Computed values

| Compound | Symmetry | System | Theory | Remark | Calculated band-gap energy [eV] | experiment |
|---|---|---|---|---|---|---|
| hexagonal O3Y2 | No. 164 | - | HSE03 | - | 5.46 | O3Y2 (Ia-3): band gap 5.6 eV (approximate) |
| Au4F3N3 | No. 5 | - | PBE+D4 | doubtful: the gap is so narrow that the bands may be crossed or inverted | 0.02 | - |
| GaMn2Si | No. 31 | nonmagnetic calculation | AM05 | - | 0.00 | - |
| HfSe2 | No. 14 | - | HSE06 | - | 1.20 | HfSe2 (P-3m1): band gap 1.13 eV |
| CHf4N5Zr2 | No. 8 | - | PBEsol | - | 0.00 | - |
| PdTiZn2 | No. 225 | +2.4% uniaxial deformation along [110] | revPBE | - | 0.00 | - |
| O6SnSr2Ti | No. 87 | -0.8% uniaxial deformation along [001] | PBEsol | - | 3.08 | - |
| Co4InTl | P-6m2 | - | LDA | - | 0.00 | - |